[HSE06] m-HfO2, W on the Hf site adjacent to a missing Hf atom, charge -1, spin 1/2, about C1 symmetry, nucleus: Hf with 7 O at 2.05 to 2.26 Å, 3.63 Å from the atom with the most spin (remark: this charge is never the stable one; the isotropic part lacks core polarization): ¹⁷⁷Hf A-tensor eigenvalue of smallest magnitude = -1.44 MHz, ¹⁷⁷Hf A-tensor eigenvalue of intermediate magnitude = -1.69 MHz, hafnium-177 hyperfine interaction tensor eigenvalue farthest from zero = -1.75 MHz